Relaxed structures from a DFT study of SiH4 adsorbed on Ni/Si-terminated NiSi(111) precovered with 1.9 Me-amd per nm²

They can include metastable forms and reference structures, such as a clean host or a free molecule. Learned potentials proposed many of the starting structures, and made any amorphous part.

A slab (C12H31N6Ni56Si65), relaxed in rev-vdW-DF2 with the first 68 atoms held:
170
Lattice="12.7812 0 0 -2.3901 12.0786 0 0 0 30" pbc="T T F"
Si 12.391 1.375 6
Si 5.402 4.395 6
Si 11.196 7.415 6
Si 4.207 10.434 6
Ni 7.761 0.351 6.214
Ni 0.773 3.371 6.214
Ni 6.566 6.391 6.214
Ni -0.422 9.41 6.214
Si 2.795 2.331 6.349
Si 8.588 5.351 6.349
Si 1.6 8.37 6.349
Si 7.393 11.39 6.349
Si 8.068 2.721 6.425
Si 1.08 5.741 6.425
Si 6.873 8.76 6.425
Si -0.115 11.78 6.425
Ni 10.09 1.681 6.56
Ni 3.102 4.701 6.56
Ni 8.895 7.72 6.56
Ni 1.907 10.74 6.56
Si 5.46 0.657 6.774
Si 11.253 3.677 6.774
Si 4.265 6.697 6.774
Si 10.058 9.716 6.774
Ni 4.741 2.824 7.511
Ni 10.534 5.844 7.511
Ni 3.546 8.863 7.511
Ni 9.339 11.883 7.511
Ni 1.213 1.257 7.78
Ni 7.006 4.277 7.78
Ni 0.018 7.296 7.78
Ni 5.811 10.316 7.78
Si 7.483 0.404 8.517
Si 0.494 3.424 8.517
Si 6.288 6.444 8.517
Si -0.7 9.463 8.517
Ni 8.646 2.4 8.731
Ni 1.658 5.42 8.731
Ni 7.451 8.439 8.731
Ni 0.463 11.459 8.731
Si 10.668 1.36 8.866
Si 3.16 1.75 8.942
Si 3.68 4.38 8.866
Si 8.953 4.77 8.942
Si 9.473 7.399 8.866
Si 1.965 7.789 8.942
Si 2.485 10.419 8.866
Si 7.758 10.809 8.942
Ni 5.182 0.71 9.077
Ni 10.975 3.73 9.077
Ni 3.987 6.749 9.077
Ni 9.78 9.769 9.077
Si 6.345 2.706 9.291
Si -0.643 5.725 9.291
Si 5.15 8.745 9.291
Si -1.838 11.765 9.291
Ni -0.166 1.853 10.028
Ni 5.627 4.873 10.028
Ni -1.362 7.892 10.028
Ni 4.432 10.912 10.028
Ni 9.087 0.286 10.296
Ni 2.099 3.306 10.296
Ni 7.892 6.325 10.296
Ni 0.904 9.345 10.296
Si 8.368 2.453 11.033
Si 1.38 5.472 11.033
Si 7.173 8.492 11.033
Si 0.185 11.512 11.033
Ni 3.738 1.447 11.242
Ni 8.333 10.476 11.217
Ni 9.53 4.465 11.25
Ni 2.534 7.494 11.289
Si 5.749 0.372 11.404
Si 11.513 3.386 11.407
Si 4.53 6.407 11.416
Si 10.372 9.428 11.427
Si 2.876 9.827 11.431
Si 11.015 0.773 11.47
Si 4.036 3.805 11.458
Si 9.851 6.802 11.494
Ni 6.04 2.728 11.554
Ni -0.914 5.743 11.605
Ni 4.906 8.757 11.577
Ni -2.122 11.788 11.578
Si 1.462 1.698 11.729
Si 7.264 4.716 11.742
Si 0.238 7.772 11.769
Si 6.04 10.811 11.77
Ni 7.608 0.914 12.649
Ni 0.646 3.878 12.58
Ni 6.46 6.904 12.57
Ni -0.475 9.965 12.617
Ni 8.731 8.373 12.818
Ni 1.786 11.377 12.782
Ni 9.934 2.323 12.865
Ni 2.929 5.331 12.85
Si 3.396 1.331 13.634
Ni 3.463 9.336 13.618
Si 7.949 10.42 13.592
Ni 11.475 0.414 13.692
Ni 4.467 3.421 13.704
Si 9.204 4.402 13.657
Ni 10.39 6.462 13.747
Si 2.154 7.365 13.676
Ni 1.069 1.477 13.872
Si 6.485 2.45 13.878
Ni 6.865 4.644 13.882
Ni 5.62 10.781 13.944
Si 11.901 2.682 13.998
Si -0.142 5.565 14.018
Si 4.877 5.727 14.02
Ni -0.112 7.8 13.961
Si 5.701 8.56 13.978
Si 10.667 8.846 13.998
Si -1.812 11.337 13.979
Si 2.235 3.577 14.213
Si 8.115 6.639 14.206
Si 1.282 9.695 14.235
Si 3.533 11.602 14.185
Si 9.292 0.544 14.264
N 11.951 3.456 15.579
N 4.968 6.552 15.58
C 0.168 4.552 15.715
N 7.373 7.04 15.741
C 6.019 7.61 15.691
N 1.542 4.013 15.768
N 1.167 10.343 15.969
N 2.994 11.854 15.952
H 7.237 0.68 16.289
H 3.221 5.652 16.288
H -0.224 8.819 16.303
H 10.368 2.337 16.352
C 10.883 3.292 16.548
H 10.12 4.095 16.482
C 3.872 6.505 16.532
H 3.238 7.416 16.492
C 1.894 11.335 16.523
H 4.813 9.081 16.741
C 6.246 0.645 16.766
H 5.857 1.676 16.82
H 2.897 2.826 16.835
H -1.096 5.942 16.808
H 6.566 9.34 16.841
C 0.083 9.764 16.777
H -0.805 10.419 16.804
C -0.105 5.473 16.901
H 8.775 5.958 16.855
H 0.649 6.276 16.901
C 5.781 8.57 16.853
C 1.91 3.291 16.982
C 7.817 6.476 17.009
H 1.184 2.487 17.217
H 7.089 5.74 17.402
H 11.27 3.26 17.579
H 4.236 6.38 17.567
H 6.379 0.24 17.78
H 7.978 7.256 17.774
H 5.805 8.062 17.832
H 0.418 9.544 17.801
C 1.423 11.901 17.84
H 0.327 11.964 17.847
H 1.984 3.966 17.852
H -0.056 4.95 17.87
H 4.212 0.828 18.003
H 2.614 8.689 18.615
H 1.723 11.273 18.693
H 4.328 10.187 19.469
Si 3.466 9.014 19.794
H 4.314 7.841 20.142
H 2.59 9.36 20.95

A slab (C12H31N6Ni56Si65), relaxed in rev-vdW-DF2 with the first 68 atoms held:
170
Lattice="12.7812 0 0 -2.3901 12.0786 0 0 0 30" pbc="T T F"
Si 12.391 1.375 6
Si 5.402 4.395 6
Si 11.195 7.415 6
Si 4.207 10.434 6
Ni 7.761 0.351 6.214
Ni 0.773 3.371 6.214
Ni 6.566 6.391 6.214
Ni -0.422 9.41 6.214
Si 2.795 2.331 6.349
Si 8.588 5.351 6.349
Si 1.6 8.37 6.349
Si 7.393 11.39 6.349
Si 8.068 2.721 6.425
Si 1.08 5.741 6.425
Si 6.873 8.76 6.425
Si -0.115 11.78 6.425
Ni 10.09 1.681 6.56
Ni 3.102 4.701 6.56
Ni 8.895 7.721 6.56
Ni 1.907 10.74 6.56
Si 5.46 0.657 6.774
Si 11.253 3.677 6.774
Si 4.265 6.697 6.774
Si 10.058 9.716 6.774
Ni 4.741 2.824 7.511
Ni 10.534 5.844 7.511
Ni 3.546 8.863 7.511
Ni 9.339 11.883 7.511
Ni 1.213 1.257 7.78
Ni 7.007 4.277 7.78
Ni 0.018 7.296 7.78
Ni 5.811 10.316 7.78
Si 7.483 0.404 8.517
Si 0.494 3.424 8.517
Si 6.288 6.443 8.517
Si -0.701 9.463 8.517
Ni 8.646 2.4 8.731
Ni 1.658 5.42 8.731
Ni 7.451 8.439 8.731
Ni 0.463 11.459 8.731
Si 10.668 1.36 8.866
Si 3.16 1.75 8.942
Si 3.68 4.379 8.866
Si 8.953 4.77 8.942
Si 9.473 7.399 8.866
Si 1.965 7.789 8.942
Si 2.485 10.419 8.866
Si 7.758 10.809 8.942
Ni 5.182 0.71 9.077
Ni 10.975 3.73 9.077
Ni 3.987 6.749 9.077
Ni 9.78 9.769 9.077
Si 6.345 2.706 9.291
Si -0.643 5.725 9.291
Si 5.15 8.745 9.291
Si -1.838 11.765 9.291
Ni -0.167 1.853 10.028
Ni 5.627 4.873 10.028
Ni -1.362 7.892 10.028
Ni 4.432 10.912 10.028
Ni 9.087 0.286 10.296
Ni 2.099 3.305 10.296
Ni 7.892 6.325 10.296
Ni 0.903 9.345 10.296
Si 8.368 2.453 11.033
Si 1.38 5.472 11.033
Si 7.173 8.492 11.033
Si 0.185 11.512 11.033
Ni 3.734 1.418 11.227
Ni 9.548 4.464 11.239
Ni 2.506 7.496 11.289
Ni 8.318 10.5 11.272
Si 5.772 0.385 11.405
Si 11.567 3.396 11.399
Si 4.507 6.4 11.408
Si 10.336 9.43 11.419
Si 2.835 9.865 11.437
Si 11.047 0.766 11.457
Si 4.014 3.8 11.511
Si 9.841 6.83 11.455
Ni 4.816 8.762 11.504
Ni 6.064 2.741 11.606
Ni -0.934 5.763 11.589
Ni -2.108 11.787 11.565
Si 7.267 4.706 11.696
Si 1.439 1.736 11.775
Si 0.217 7.777 11.785
Si 6.022 10.766 11.874
Ni 0.716 3.931 12.543
Ni 7.708 0.878 12.612
Ni 6.419 6.917 12.602
Ni -0.561 9.995 12.693
Ni 9.988 2.341 12.808
Ni 8.679 8.308 12.836
Ni 1.748 11.4 12.828
Ni 2.998 5.392 12.957
Si 3.395 1.376 13.619
Si 9.157 4.327 13.616
Si 8.121 10.455 13.639
Ni 11.625 0.437 13.7
Ni 4.495 3.454 13.735
Ni 10.211 6.411 13.698
Si 2.145 7.411 13.688
Si 5.405 8.626 13.711
Ni 3.299 9.481 13.655
Ni 6.848 4.434 13.822
Si 10.604 8.755 13.927
Si 3.705 11.845 13.948
Ni 1.078 1.677 13.96
Si 6.341 2.238 14.029
Si 11.924 2.842 14.007
Si -0.589 5.345 13.958
Ni -0.2 7.625 13.968
Si 5.014 5.747 14.069
Si -1.503 11.502 14.119
Si 9.409 0.7 14.233
Si 7.947 6.471 14.202
Si 1.065 9.644 14.231
Ni 5.794 10.836 14.191
Si 2.288 3.567 14.277
H 9.778 3.019 15.853
N 5.154 6.231 15.887
N 9.206 1.021 16.021
H 3.141 5.661 15.969
N 7.471 6.764 15.971
N 0.854 10.096 16.012
N -1.274 11.121 15.978
H 9.5 11.694 16.083
H 9.516 7.151 16.178
H 2.71 9.167 16.191
N 5.901 10.994 16.184
H 5.032 9.114 16.377
C 9.589 2.283 16.645
C 6.268 6.563 16.561
C -0.201 10.667 16.63
C 3.92 6.015 16.656
C 8.621 7.124 16.817
C 1.996 9.689 16.842
C 10.344 11.549 16.773
C 6.378 12.064 16.783
C 5.543 9.852 17.008
H 3.56 6.953 17.111
H 10.515 2.195 17.242
H 0.133 0.436 17.278
H 8.776 2.678 17.277
H 8.499 8.127 17.263
H 2.517 10.567 17.261
H 4.051 5.253 17.44
H 6.442 9.37 17.436
H 10.063 10.781 17.512
H 8.8 6.382 17.612
H 1.695 9.01 17.656
H 4.872 10.124 17.844
C 6.174 6.659 18.064
C -0.155 10.768 18.135
C 8.867 0.058 18.285
H 5.228 7.114 18.379
H 6.209 5.644 18.5
H 6.99 7.239 18.5
H 0.845 11.063 18.474
H -0.87 11.498 18.519
H 9.453 0.917 18.624
H -0.382 9.789 18.593
H 7.864 0.128 18.738
H 6.945 11.222 18.679
H 9.73 9.586 20.187
Si 9.813 9.125 21.604
H 10.879 8.092 21.726
H 8.503 8.542 22.009
H 10.136 10.284 22.482

A slab (C12H31N6Ni56Si65), relaxed in rev-vdW-DF2 with the first 68 atoms held:
170
Lattice="12.7812 0 0 -2.3901 12.0786 0 0 0 30" pbc="T T F"
Si 12.391 1.375 6
Si 5.402 4.395 6
Si 11.195 7.415 6
Si 4.207 10.434 6
Ni 7.761 0.351 6.214
Ni 0.773 3.371 6.214
Ni 6.566 6.391 6.214
Ni -0.422 9.41 6.214
Si 2.795 2.331 6.349
Si 8.588 5.351 6.349
Si 1.6 8.37 6.349
Si 7.393 11.39 6.349
Si 8.068 2.721 6.425
Si 1.08 5.741 6.425
Si 6.873 8.76 6.425
Si -0.115 11.78 6.425
Ni 10.09 1.681 6.56
Ni 3.102 4.701 6.56
Ni 8.895 7.721 6.56
Ni 1.907 10.74 6.56
Si 5.46 0.657 6.774
Si 11.253 3.677 6.774
Si 4.265 6.697 6.774
Si 10.058 9.716 6.774
Ni 4.741 2.824 7.511
Ni 10.534 5.844 7.511
Ni 3.546 8.863 7.511
Ni 9.339 11.883 7.511
Ni 1.213 1.257 7.78
Ni 7.007 4.277 7.78
Ni 0.018 7.296 7.78
Ni 5.811 10.316 7.78
Si 7.483 0.404 8.517
Si 0.494 3.424 8.517
Si 6.288 6.443 8.517
Si -0.701 9.463 8.517
Ni 8.646 2.4 8.731
Ni 1.658 5.42 8.731
Ni 7.451 8.439 8.731
Ni 0.463 11.459 8.731
Si 10.668 1.36 8.866
Si 3.16 1.75 8.942
Si 3.68 4.379 8.866
Si 8.953 4.77 8.942
Si 9.473 7.399 8.866
Si 1.965 7.789 8.942
Si 2.485 10.419 8.866
Si 7.758 10.809 8.942
Ni 5.182 0.71 9.077
Ni 10.975 3.73 9.077
Ni 3.987 6.749 9.077
Ni 9.78 9.769 9.077
Si 6.345 2.706 9.291
Si -0.643 5.725 9.291
Si 5.15 8.745 9.291
Si -1.838 11.765 9.291
Ni -0.167 1.853 10.028
Ni 5.627 4.873 10.028
Ni -1.362 7.892 10.028
Ni 4.432 10.912 10.028
Ni 9.087 0.286 10.296
Ni 2.099 3.305 10.296
Ni 7.892 6.325 10.296
Ni 0.903 9.345 10.296
Si 8.368 2.453 11.033
Si 1.38 5.472 11.033
Si 7.173 8.492 11.033
Si 0.185 11.512 11.033
Ni 9.508 4.46 11.249
Ni 8.345 10.481 11.244
Ni 3.747 1.446 11.254
Ni 2.527 7.492 11.274
Si 5.761 0.368 11.414
Si 11.493 3.374 11.41
Si 4.032 3.823 11.443
Si 4.562 6.429 11.407
Si 10.37 9.425 11.411
Si 11.023 0.754 11.484
Ni 6.031 2.733 11.541
Si 9.86 6.793 11.451
Si 2.845 9.856 11.455
Ni -0.906 5.729 11.585
Ni 4.87 8.787 11.593
Ni -2.114 11.783 11.554
Si 1.472 1.695 11.706
Si 0.225 7.782 11.757
Si 6.044 10.785 11.794
Si 7.224 4.729 11.868
Ni 7.702 0.885 12.542
Ni 0.632 3.877 12.57
Ni 6.493 6.931 12.617
Ni -0.529 10.012 12.663
Ni 2.916 5.372 12.822
Ni 8.742 8.325 12.794
Ni 1.773 11.437 12.839
Ni 9.936 2.276 12.887
Si 9.245 4.377 13.626
Si 8.015 10.369 13.609
Ni 11.551 0.35 13.718
Si 3.392 1.391 13.664
Ni 4.467 3.471 13.671
Ni 10.434 6.415 13.681
Si 2.16 7.437 13.654
Ni 3.299 9.513 13.675
Ni 1.069 1.535 13.833
Si 6.466 2.393 13.844
Si 4.868 5.838 13.937
Ni -0.14 7.756 13.934
Si 10.644 8.801 13.944
Si 11.886 2.659 14.016
Si -0.179 5.519 14.002
Si 5.24 8.398 13.971
Ni 5.653 10.663 13.995
Si 3.726 11.906 14.01
Ni 6.896 4.709 14.148
Si 2.229 3.608 14.195
Si 8.199 6.627 14.224
Si 1.092 9.723 14.228
Si -1.627 11.366 14.172
Si 9.316 0.475 14.264
N 11.937 3.446 15.605
N 1.529 4.028 15.749
C 0.156 4.553 15.714
H 8.614 8.893 15.89
N 7.98 6.911 16.006
N 0.876 10.082 16.024
N -1.235 11.151 16.03
N 6.876 4.89 16.142
H 12.195 0.22 16.198
H 2.89 9.529 16.171
H 10.251 2.448 16.324
H 5.496 3.336 16.308
H 10.101 4.218 16.397
C 10.815 3.375 16.522
C 8.459 8.125 16.659
C -0.204 10.582 16.661
H 2.916 2.879 16.82
C 7.429 5.912 16.752
H -1.098 5.96 16.797
C 2.029 9.666 16.842
C 6.241 3.844 16.935
C -0.108 5.488 16.891
H 0.648 6.288 16.871
C -2.314 11.716 16.856
C 1.965 3.405 16.992
H 9.423 7.97 17.179
H 6.974 3.082 17.259
H 9.857 10.927 17.327
H 1.224 2.665 17.354
H 7.715 8.516 17.37
H 1.848 8.705 17.355
H 0.47 0.313 17.631
H 11.149 3.352 17.572
H 2.296 10.439 17.577
H 2.132 4.15 17.791
H 5.721 4.243 17.821
H -0.052 4.975 17.865
C -0.25 10.48 18.167
C 7.49 6.018 18.255
H 0.363 9.651 18.532
H -1.276 10.326 18.516
H 6.597 6.536 18.643
H 8.371 6.584 18.578
H 0.123 11.407 18.634
H 7.53 5.026 18.717
H 4.596 7.63 20.224
H 6.662 8.717 20.901
Si 5.547 7.838 21.352
H 6.099 6.522 21.781
H 4.836 8.476 22.494

A slab (C12H27N6Ni56Si64), relaxed in rev-vdW-DF2 with the first 68 atoms held:
165
Lattice="12.7812 0 0 -2.3901 12.0786 0 0 0 30" pbc="T T F"
Si 12.391 1.375 6
Si 5.402 4.395 6
Si 11.195 7.415 6
Si 4.207 10.434 6
Ni 7.761 0.351 6.214
Ni 0.773 3.371 6.214
Ni 6.566 6.391 6.214
Ni -0.422 9.41 6.214
Si 2.795 2.331 6.349
Si 8.588 5.351 6.349
Si 1.6 8.37 6.349
Si 7.393 11.39 6.349
Si 8.068 2.721 6.425
Si 1.08 5.741 6.425
Si 6.873 8.76 6.425
Si -0.115 11.78 6.425
Ni 10.09 1.681 6.56
Ni 3.102 4.701 6.56
Ni 8.895 7.721 6.56
Ni 1.907 10.74 6.56
Si 5.46 0.657 6.774
Si 11.253 3.677 6.774
Si 4.265 6.697 6.774
Si 10.058 9.716 6.774
Ni 4.741 2.824 7.511
Ni 10.534 5.844 7.511
Ni 3.546 8.863 7.511
Ni 9.339 11.883 7.511
Ni 1.213 1.257 7.78
Ni 7.007 4.277 7.78
Ni 0.018 7.296 7.78
Ni 5.811 10.316 7.78
Si 7.483 0.404 8.517
Si 0.494 3.424 8.517
Si 6.288 6.443 8.517
Si -0.701 9.463 8.517
Ni 8.646 2.4 8.731
Ni 1.658 5.42 8.731
Ni 7.451 8.439 8.731
Ni 0.463 11.459 8.731
Si 10.668 1.36 8.866
Si 3.16 1.75 8.942
Si 3.68 4.379 8.866
Si 8.953 4.77 8.942
Si 9.473 7.399 8.866
Si 1.965 7.789 8.942
Si 2.485 10.419 8.866
Si 7.758 10.809 8.942
Ni 5.182 0.71 9.077
Ni 10.975 3.73 9.077
Ni 3.987 6.749 9.077
Ni 9.78 9.769 9.077
Si 6.345 2.706 9.291
Si -0.643 5.725 9.291
Si 5.15 8.745 9.291
Si -1.838 11.765 9.291
Ni -0.167 1.853 10.028
Ni 5.627 4.873 10.028
Ni -1.362 7.892 10.028
Ni 4.432 10.912 10.028
Ni 9.087 0.286 10.296
Ni 2.099 3.305 10.296
Ni 7.892 6.325 10.296
Ni 0.903 9.345 10.296
Si 8.368 2.453 11.033
Si 1.38 5.472 11.033
Si 7.173 8.492 11.033
Si 0.185 11.512 11.033
Ni 2.542 7.458 11.205
Ni 8.339 10.511 11.241
Ni 3.707 1.446 11.262
Ni 9.529 4.475 11.29
Si 5.703 0.368 11.411
Si 11.031 0.789 11.446
Si 11.562 3.402 11.4
Si 4.593 6.425 11.406
Si 9.85 6.832 11.397
Si 10.362 9.443 11.408
Si 4.061 3.785 11.467
Si 2.825 9.836 11.483
Ni -2.144 11.785 11.533
Ni 6.079 2.717 11.59
Ni -0.899 5.758 11.582
Ni 4.862 8.782 11.58
Si 6.064 10.76 11.73
Si 7.223 4.754 11.767
Si 0.246 7.788 11.79
Si 1.424 1.727 11.892
Ni 7.63 0.859 12.581
Ni 0.718 3.932 12.62
Ni 6.522 6.963 12.602
Ni -0.59 9.97 12.732
Ni 9.899 2.318 12.81
Ni 2.99 5.372 12.802
Ni 8.768 8.388 12.772
Ni 1.735 11.386 12.882
Si 3.474 1.426 13.648
Ni 10.343 6.382 13.568
Si 2.185 7.395 13.575
Si 8.006 10.421 13.633
Ni 11.467 0.44 13.684
Ni 4.683 3.47 13.704
Si 9.158 4.366 13.666
Ni 3.295 9.488 13.706
Si -1.601 11.683 13.798
Si 11.829 2.847 13.91
Ni 5.671 10.564 13.873
Si 6.867 2.553 14.006
Ni 6.909 4.798 13.972
Si -0.476 5.392 13.98
Si 4.926 5.854 13.973
Ni -0.161 7.645 13.97
Si 5.187 8.341 13.982
Si 3.712 11.757 14.016
Si 10.557 8.626 14.117
Si 9.231 0.573 14.211
Ni 1.117 1.84 14.19
Si 2.458 3.707 14.245
Si 8.219 6.733 14.24
Si 1.116 9.541 14.289
N 6.159 0.478 15.591
C 7.173 1.565 15.713
N 8.541 1.02 15.761
H 3.141 5.94 15.87
N 10.056 8.847 15.904
N 2.212 4.072 16.011
N 8.171 7.396 15.966
N 0.939 2.155 16.159
H -0.856 9.751 16.161
H 12.332 0.608 16.259
H 6.705 5.946 16.3
H 2.119 11.521 16.338
H 4.33 1.213 16.432
C 5.059 0.379 16.532
C 8.975 8.333 16.514
C 2.758 5.267 16.648
C -1.798 9.645 16.718
H 5.928 2.98 16.796
C 1.485 3.194 16.752
C 7.101 6.839 16.808
H 7.496 11.897 16.826
C 0.069 1.288 16.947
C 6.914 2.499 16.892
H 7.679 3.29 16.882
H 6.263 7.548 16.928
H 10.589 10.651 16.918
C 8.929 0.338 16.99
H 1.979 5.818 17.2
H 3.595 5.03 17.329
H 5.788 11.657 17.288
H 12.078 1.858 17.493
H 5.417 0.35 17.574
H 0.643 0.683 17.672
H -1.563 9.141 17.668
H 9.068 1.045 17.827
H 7.478 6.534 17.795
H 6.959 1.981 17.864
C 8.624 8.829 17.896
H 7.537 8.902 18.009
H 9.05 9.819 18.083
C 1.32 3.46 18.226
H 0.497 4.176 18.394
H 2.229 3.898 18.654
H 8.996 8.146 18.678
H 1.086 2.543 18.774
